Simulation summary

When Cs2ReOCl5 (No. 107) is calculated with r²SCAN+rVV10, the Cl 3p orbital occupancy per atom is 5.5 and the occupied Cl 3p band centre relative to the VBM is -3.31 eV.